HfVNi2 (space group P4/mmm) by SevenNet-l3i5 (machine-learned potential) => bulk modulus 183 GPa
PbSn (space group F-43m, cubic) by GGA-PBE => bulk modulus 29 GPa
FeV4TaO12 (space group Cmmm, orthorhombic) by PET-OMat-S (machine-learned potential) (remark: not the ground state) => bulk modulus 217 GPa
lithium zinc nitride (space group F-43m, cubic) by GGA-PBE => bulk modulus 114 GPa
AgLiTa2O6 (space group Cmmm, orthorhombic) by MACE-MPA-0+D3(BJ) (machine-learned potential) => bulk modulus 166 GPa
Zr2Ti2CoPt (space group C2/m, monoclinic) by PET-OMat-S (machine-learned potential) => bulk modulus 142 GPa
CaMg2AsBi (space group P3m1, trigonal) by PET-OMAD-S (machine-learned potential) => bulk modulus 42 GPa
Rb2S (space group Fm-3m), on the lattice of K2S by GGA-PBE => bulk modulus 29 GPa
Cd2Zn2S3Se (space group Cm) by Stillinger-Weber (force field) => bulk modulus 69 GPa
gallium monophosphide by PET-OMat-S+D3(BJ) (machine-learned potential) => bulk modulus 82 GPa [observed: bulk modulus = 89 GPa (cubic)]
IrCo2NiAl4 (space group Pmm2, orthorhombic) by SevenNet-l3i5 (machine-learned potential) => bulk modulus 194 GPa
Cd3Mg5 (space group Pmm2, orthorhombic) by PET-MAD-S 1.6 (machine-learned potential) => bulk modulus 46 GPa
Ti7CrN8 (space group P-3m1, trigonal) by SevenNet-l3i5 (machine-learned potential) => bulk modulus 274 GPa
Fe6PtNi (space group P4/mmm, tetragonal) by EAM (force field) (remark: doubtful: it relaxed to a cell whose proportions differ from the given one's by over 8%) => bulk modulus 193 GPa
NaAlSi2N4 (space group I-4) by PET-OMAD-S+D3(BJ) (machine-learned potential) => bulk modulus 190 GPa
zinc-blende aluminum monophosphide (space group F-43m, cubic) by PET-OMat-S (machine-learned potential) => bulk modulus 82 GPa [observed: bulk modulus = 95 GPa]
SnSi3C4 (space group P-43m, cubic) by PET-OMat-S (machine-learned potential) => bulk modulus 180 GPa
beta-Sn3N4 (space group P63/m) by MACE-MPA-0 (machine-learned potential) => bulk modulus 128 GPa [observed: Sn3N4 (γ, spinel, Fd-3m): bulk modulus = 149 GPa (equation of state)]
Zn3HgSe4 (space group Pm) by PET-OMat-S+D3(BJ) (machine-learned potential) => bulk modulus 58 GPa
Al7P6As (space group R3m) by DFT-LDA => bulk modulus 87 GPa
SnZnS2 (space group Pm, monoclinic) by rVV10 => bulk modulus 26 GPa
MgZnSSe (space group P3m1, trigonal) by PET-MAD-S 1.6 (machine-learned potential) => bulk modulus 59 GPa
SrCa3Zn2As4 (space group Amm2) by PET-MAD-S 1.6 (machine-learned potential) => bulk modulus 38 GPa
tellurium (space group Pm-3m, cubic) by PBE+D3(BJ) => bulk modulus 58 GPa [observed: Te (P3121): bulk modulus = 23 GPa (298 K, isothermal)]
NbW5IrPt (space group Pmm2, orthorhombic) by PET-OMat-S (machine-learned potential) => bulk modulus 274 GPa
osmium(VI) oxide (space group Pm-3m, cubic) by PET-MAD-S 1.6 (machine-learned potential) => bulk modulus 239 GPa
YScGa2N4 (space group R-3m) by PET-OMAD-S+D3(BJ) (machine-learned potential) => bulk modulus 206 GPa
Hg6SSe5 (space group R3, rhombohedral), lattice parameters set to Cd6SSe5 values by SevenNet-l3i5 (machine-learned potential) => bulk modulus 49 GPa
HfNbSi4 (space group Amm2, orthorhombic) by PET-MAD-S 1.6 (machine-learned potential) => bulk modulus 142 GPa
FeCo4Ni (space group P3m1, trigonal) by EAM (force field) => bulk modulus 169 GPa
TaNbC2 (space group P4/mmm) by GGA-PBE => bulk modulus 314 GPa
CsCl-type CsF (space group Pm-3m) by PET-OMat-S+D3(BJ) (machine-learned potential) => bulk modulus 28 GPa [observed: CsF (NaCl structure, Fm-3m): bulk modulus = 23.5 GPa (298 K, adiabatic)]